Computed values

At the transition-state theory on HSE06-D3(BJ)//r²SCAN+rVV10 level, the etch step (*N)2(*NH)SiCl + HCl(g) + H2O(g) → (*N)2SiCl2···*NH2 + H2O(g) (HCl adding across the Si-N back bond (to *NH), with H2O as the proton's relay) on Cl/NH-terminated β-Si<sub>3</sub>N<sub>4</sub>(0001) (6.0 Cl/nm², 6.0 NH/nm²) (simulation box with 1.50 nm² in-plane area) (remark: r2SCAN+rVV10 missed its lab check on barriers; a higher saddle may lie on the way; a lower path may exist; the products lie above the transition state) shows a log10 of the rate constant of crossing the barrier in s⁻¹ (from the adsorbed state, 25 °C) of -28.4, a log10 of the rate constant of crossing the barrier in s⁻¹ (from the adsorbed state, 250 °C) of -12.6 and a log10 of the rate constant of crossing the barrier in s⁻¹ (from the adsorbed state, 600 °C) of -4.4.
At the transition-state theory on r²SCAN+rVV10 level, the reaction In(CH3)2* → InCH3* + CH3* (decomposition of an adsorbed fragment; the group's CH3 moves to a surface Ga atom that is three or more bonds from its site, and its In atom bonds to a surface Ga atom that is three or more bonds from its site) at two bonded surface atoms (Ga-CH3 and P-In(CH3)2) on GaP (110) surface, otherwise clean (slab model with a 1.25 nm² lateral cell) (remark: this method missed its lab check on barriers) shows a log10 of the rate constant of crossing the barrier in s⁻¹ (400 °C) of 8.6, a log10 of the rate constant of crossing the barrier in s⁻¹ (550 °C) of 9.2 and a log10 of the rate constant of crossing the barrier in s⁻¹ (700 °C) of 9.6.
According to transition-state theory on r²SCAN+rVV10, the reaction SiH2CH3* → SiH(CH3)* + H* (decomposition of an adsorbed fragment; the group's H moves to a surface Ge atom that is two bonds from its site, and its Si atom bonds to a surface Ge atom that is two bonds from its site) at the two atoms of one dimer (Ge-SiH2CH3 and Ge-H) on clean Ge(001)-(2×1) apart from the reaction site (slab model with a 2.56 nm² lateral cell) (remark: this method missed its lab check on barriers; may be too high, as neighbouring dimers tilt alike at a saddle) has a log10 of the rate constant of crossing the barrier in s⁻¹ (300 °C) of 4.5, a log10 of the rate constant of crossing the barrier in s⁻¹ (400 °C) of 5.6 and a log10 of the rate constant of crossing the barrier in s⁻¹ (500 °C) of 6.5.
At the transition-state theory on ωB97M-V//r²SCAN+rVV10 level, the reaction O-H* + O-AlBr2* → (O)2AlBr* + HBr (later ligand exchange; following O-H* + AlBr3 → O-AlBr2* + HBr; the grafted Al is bonded to one O and one OH of the surface) on amorphous SiO<sub>2</sub> with 4.1 OH/nm² (slab model with a 1.45 nm² lateral cell) (remark: r2SCAN+rVV10 missed its lab check on barriers; one patch of a glass that a learned potential made; the products lie above the transition state) shows a log10 of the rate constant of crossing the barrier in s⁻¹ (100 °C) of -3.8, a log10 of the rate constant of crossing the barrier in s⁻¹ (200 °C) of -0.1, a log10 of the rate constant of crossing the barrier in s⁻¹ (300 °C) of 2.3 and a log10 of the rate constant of crossing the barrier in s⁻¹ (400 °C) of 3.9.
At the transition-state theory on RPBE//r²SCAN+rVV10 level, the reaction H2O → OH* + H* (dissociative adsorption) on bare anatase TiO<sub>2</sub>(101) (simulation box cross-sectional area: 1.16 nm2) (remark: r2SCAN+rVV10 missed its lab check on barriers) shows a log10 of the rate constant of crossing the barrier in s⁻¹ (from the adsorbed state, 400 °C) of 8.4.
According to transition-state theory on r²SCAN+rVV10, the reaction NH2* + H* → NH3(g) (recombinative desorption) at two neighbouring top atoms (Ga-NH2 and Ga-H) on Al<sub>0.5</sub>Ga<sub>0.5</sub>N(0001) with H covering the rest of the surface (0.75 ML H (per top-layer atom), cell area 1.02 nm²) (remark: this method missed its lab check on barriers; one random arrangement of the alloy; the products lie above the transition state; the surface rearranged as it relaxed) has a log10 of the rate constant of crossing the barrier in s⁻¹ (from the start of the path, 700 °C) of 4.5, a log10 of the rate constant of crossing the barrier in s⁻¹ (from the start of the path, 900 °C) of 6.2 and a log10 of the rate constant of crossing the barrier in s⁻¹ (from the start of the path, 1100 °C) of 7.3.
According to transition-state theory on HSE06-D3(BJ)//r²SCAN+rVV10, the reaction O-H* + MoO2Cl2 → O-MoO2Cl* + HCl (first ligand exchange) on hydroxylated wurtzite ZnO(10-10), with 3.0 terminal OH, 3.0 bridging OH and 3.0 H2O per nm² (simulation box cross-sectional area: 1.34 nm2) (remark: r2SCAN+rVV10 missed its lab check on barriers; other bonds change too; the products lie above the transition state) has a log10 of the rate constant of crossing the barrier in s⁻¹ (from the adsorbed state, 100 °C) of 6.3, a log10 of the rate constant of crossing the barrier in s⁻¹ (from the adsorbed state, 200 °C) of 7.8, a log10 of the rate constant of crossing the barrier in s⁻¹ (from the adsorbed state, 300 °C) of 8.8 and a log10 of the rate constant of crossing the barrier in s⁻¹ (from the adsorbed state, 400 °C) of 9.5.
According to transition-state theory on r²SCAN+rVV10, the reaction AlMe3 → AlMe2* + Me* (dissociative adsorption) on pristine Cu(110) surface (slab model with a 1.08 nm² lateral cell) (remark: this method missed its lab check on barriers) has a log10 of the rate constant of crossing the barrier in s⁻¹ (from the adsorbed state, 100 °C) of 11.2, a log10 of the rate constant of crossing the barrier in s⁻¹ (from the adsorbed state, 200 °C) of 11.6, a log10 of the rate constant of crossing the barrier in s⁻¹ (from the adsorbed state, 300 °C) of 11.8 and a log10 of the rate constant of crossing the barrier in s⁻¹ (from the adsorbed state, 400 °C) of 11.9.
At the transition-state theory on rev-vdW-DF2//r²SCAN+rVV10 level, the reaction Cr(CO)6 → Cr(CO)5* + CO (neutral ligand's displacement) on hydroxylated monoclinic HfO<sub>2</sub>(-111) with 2.3×10¹⁴ cm⁻² terminal and 2.3×10¹⁴ cm⁻² bridging OH groups (slab model with a 1.31 nm² lateral cell) (remark: not checked against measurements; a more strongly bound state lies off this path; the barrier may be largely the molecule's release from another site) shows a log10 of the rate constant of crossing the barrier in s⁻¹ (from the adsorbed state, 100 °C) of -6.7, a log10 of the rate constant of crossing the barrier in s⁻¹ (from the adsorbed state, 200 °C) of -2.3, a log10 of the rate constant of crossing the barrier in s⁻¹ (from the adsorbed state, 300 °C) of 0.6 and a log10 of the rate constant of crossing the barrier in s⁻¹ (from the adsorbed state, 400 °C) of 2.6.
According to transition-state theory on RPBE//r²SCAN+rVV10, the reaction O-H* + O-TaCl4* → (O)2TaCl3* + HCl (later ligand exchange; following O-H* + TaCl5 → O-TaCl4* + HCl; the grafted Ta is bonded to one O and one OH of the surface) on amorphous InGaZnO<sub>4</sub> with a surface OH density of 6.9 nm⁻² (simulation box cross-sectional area: 1.16 nm2) (remark: r2SCAN+rVV10 missed its lab check on barriers; a lower path may exist; one patch of a glass that a learned potential made) has a log10 of the rate constant of crossing the barrier in s⁻¹ (100 °C) of 5.7, a log10 of the rate constant of crossing the barrier in s⁻¹ (200 °C) of 7.3, a log10 of the rate constant of crossing the barrier in s⁻¹ (300 °C) of 8.3 and a log10 of the rate constant of crossing the barrier in s⁻¹ (400 °C) of 9.1.
At the transition-state theory on r²SCAN+rVV10 level, the reaction H* + H* → H2(g) (recombinative desorption) at two top atoms that face each other across a trough (Al-H and Sb-H) on otherwise clean AlSb(110) (1.61 nm² cell) (remark: this method missed its lab check on barriers) shows a log10 of the rate constant of crossing the barrier in s⁻¹ (400 °C) of 8.6, a log10 of the rate constant of crossing the barrier in s⁻¹ (550 °C) of 9.4 and a log10 of the rate constant of crossing the barrier in s⁻¹ (700 °C) of 9.9.
At the transition-state theory on rev-vdW-DF2//r²SCAN+rVV10 level, the reaction O-TaCl4* + H2O → O-TaCl3(OH)* + HCl (co-reactant's ligand exchange; following O-H* + TaCl5 → O-TaCl4* + HCl; the grafted Ta is bonded to two O of the surface; one surface proton has also moved) on hydroxylated hexagonal La<sub>2</sub>O<sub>3</sub>(0001) at a coverage of 10.0 OH per nm² (slab model with a 1.20 nm² lateral cell) (remark: r2SCAN+rVV10 missed its lab check on barriers; a lower path may exist; the products lie above the transition state; the saddle may be that of another motion) shows a log10 of the rate constant of crossing the barrier in s⁻¹ (from the adsorbed state, 300 °C) of 8.7 and a log10 of the rate constant of crossing the barrier in s⁻¹ (from the adsorbed state, 400 °C) of 9.5.
According to transition-state theory on rev-vdW-DF2//r²SCAN+rVV10, the reaction SiH3* → SiH2* + H* (decomposition of an adsorbed fragment; the group's H moves to a surface N atom that is two bonds from its site, and its Si atom bonds to a surface In atom that is three or more bonds from its site) at two bonded surface atoms (In-H and N-SiH3) on otherwise clean InN(10-10) (1.61 nm² cell) (remark: r2SCAN+rVV10 missed its lab check on barriers) has a log10 of the rate constant of crossing the barrier in s⁻¹ (400 °C) of 5.2, a log10 of the rate constant of crossing the barrier in s⁻¹ (550 °C) of 6.6 and a log10 of the rate constant of crossing the barrier in s⁻¹ (700 °C) of 7.5.
At the transition-state theory on ωB97M-V//r²SCAN+rVV10 level, the reaction C2H5* + H* → C2H6(g) (recombinative desorption) at a threefold atom at the trench's edge and the dimer atom that it bears (Ga-C2H5 and As-H) on otherwise clean GaAs(001)-β2(2×4) (2.55 nm² cell) (remark: r2SCAN+rVV10 missed its lab check on barriers; a higher saddle may lie on the way; the surface rearranged as it relaxed) shows a log10 of the rate constant of crossing the barrier in s⁻¹ (400 °C) of -1.6, a log10 of the rate constant of crossing the barrier in s⁻¹ (550 °C) of 1.1 and a log10 of the rate constant of crossing the barrier in s⁻¹ (700 °C) of 2.9.
According to transition-state theory on RPBE//r²SCAN+rVV10, the reaction OH* + MeOH → OMe* + H2O (surface group's replacement) on hydroxylated Y<sub>2</sub>O<sub>3</sub>(111) (bixbyite) with 3.1 μ-OH per nm² (simulation box cross-sectional area: 1.94 nm2) (remark: not checked against measurements; the product isn't quite the equation's; the products lie above the transition state) has a log10 of the rate constant of crossing the barrier in s⁻¹ (from the adsorbed state, 100 °C) of 8.5, a log10 of the rate constant of crossing the barrier in s⁻¹ (from the adsorbed state, 200 °C) of 9.4, a log10 of the rate constant of crossing the barrier in s⁻¹ (from the adsorbed state, 300 °C) of 10.0 and a log10 of the rate constant of crossing the barrier in s⁻¹ (from the adsorbed state, 400 °C) of 10.4.
According to transition-state theory on r²SCAN+rVV10, the etch step *TaBr2 + *Br → TaBr3(g) (the Ta is an adatom, and takes Br from the terrace) on Ta(110) + 3.3 Br nm⁻² (terrace) (periodic surface cell, 1.23 nm² in area) (remark: not checked against measurements; other bonds change too; the products lie above the transition state) has a log10 of the rate constant of crossing the barrier in s⁻¹ (25 °C) of -2.3, a log10 of the rate constant of crossing the barrier in s⁻¹ (250 °C) of 4.0 and a log10 of the rate constant of crossing the barrier in s⁻¹ (600 °C) of 7.4.